Calculated properties

| crystal | space group | case | theory | remark | result |
|---|---|---|---|---|---|
| orthorhombic strontium aluminum antimonide (Sr3AlSb3) | Cmce, orthorhombic | cobalt-for-aluminum substitution | r²SCAN+rVV10 with HSE06 band edges | - | donor level (+/0) above Ev 0.01 eV; donor ionization energy (+/0) 1.02 eV; acceptor ionization energy (0/−) 0.39 eV; acceptor level (0/−) below Ec 0.64 eV |
| double perovskite Ba2InNbO6 | - | vacant niobium site | r²SCAN with HSE06 band edges | further charges may be stable | transition level (−/5−) above Ev 2.10 eV; transition level (−/5−) below Ec 3.02 eV |
| monoclinic TiAs2O7 | C2/c, monoclinic | oxygen self-interstitial | r²SCAN with HSE06 band edges | - | double donor level (2+/+) above Ev 1.06 eV; double donor level (2+/+) below Ec 3.52 eV; donor level (+/0) above Ev 2.16 eV; donor ionization energy (+/0) 2.42 eV; transition level (0/2−) above Ev 2.57 eV; transition level (0/2−) below Ec 2.01 eV |
| tetragonal indium sulfide (In2S3) | I4_1/amd, tetragonal | indium self-interstitial | HSE | further charges may be stable | triple donor level (3+/2+) above Ev 1.72 eV; triple donor level (3+/2+) below Ec 0.15 eV; double donor level (2+/+) above Ev 1.80 eV; double donor level (2+/+) below Ec 0.07 eV; donor level (+/0) above Ev 1.85 eV; donor ionization energy (+/0) 0.02 eV |
| monoclinic Ba2Ca(BO3)2 | C2/m, monoclinic | silicon-for-boron substitution | r²SCAN with HSE06 band edges | - | donor level (+/0) above Ev 3.59 eV; donor ionization energy (+/0) 2.31 eV; acceptor ionization energy (0/−) 3.80 eV; acceptor level (0/−) below Ec 2.10 eV |
| triclinic cesium tin selenide (CsSnSe3) | P-1, triclinic | chlorine-for-selenium substitution, site 2i at 0.34 0.21 0.95 | DD-RSH-CAM | further charges may be stable | transition level (+/−) above Ev 1.96 eV; transition level (+/−) below Ec 0.48 eV |
| zinc-blende SiGe | F-43m | Sn on Ge's site next to a vacancy of Ge, an ordered alloy | HSE | Sn_Ge–v_Ge(-1) can rearrange into a lower defect; Sn_Ge–v_Ge(-2) can rearrange into a lower defect | double acceptor level (−/2−) above Ev 0.98 eV; double acceptor level (−/2−) below Ec 0.12 eV |
| wurtzite BeSe | P6_3mc, hexagonal | copper in an interstitial position | r²SCAN with HSE06 band edges | - | donor level (+/0) above Ev 3.03 eV; donor ionization energy (+/0) 1.09 eV; acceptor ionization energy (0/−) 3.23 eV; acceptor level (0/−) below Ec 0.90 eV |
| rhombohedral HgGa4Sb4Te | R3m, rhombohedral | magnesium-for-gallium substitution, site 3a at 0 0 0.2 | r²SCAN+rVV10 with HSE06 band edges | - | acceptor ionization energy (0/−) 0.02 eV; acceptor level (0/−) below Ec 0.55 eV |
| Pb3ZrTi2O9 | Cm | Pb on Zr's site | r²SCAN with HSE06 band edges | - | transition level (0/2−) above Ev 1.77 eV; transition level (0/2−) below Ec 1.61 eV |
| monoclinic Ba3NF3 | P2_1/m, monoclinic | oxygen-for-nitrogen substitution | r²SCAN with HSE06 band edges | - | donor level (+/0) above Ev 2.26 eV; donor ionization energy (+/0) 0.01 eV |
| monoclinic Cu2CdSiTeSe3 | Cm, monoclinic | indium-for-cadmium substitution | DD-RSH-CAM | - | donor level (+/0) above Ev 1.44 eV; donor ionization energy (+/0) 0.34 eV; acceptor ionization energy (0/−) 1.62 eV; acceptor level (0/−) below Ec 0.16 eV |